Simulation summary

formula, space group, system, functional, remark, "electron capture cross-section σn at 450 K via direct multiphonon emission, defect charge q = +3 before capture [cm²]"
InGaZnO4, P2/m, "pair made of nitrogen substituting for oxygen and tin substituting for indium, cation-ordered cell, In site with 6 O neighbours (mean In–O 2.19 Å), O site with 1 Ga + 3 In neighbours (mean 2.15 Å), total moment 1 μB at q = +3 and 2 μB at q = +2, metastable configuration at q = +2", HSE06 + one-dimensional multiphonon theory, "it has rearranged away from the named sites; one charge is never the lowest (negative U); the pair isn't bound at some charges; one vibration describes it poorly; from an extrapolated curve; near or past the s-wave limit, so it only shows fast capture; such values missed their lab check badly, and real capture can be far faster", 1.8e-13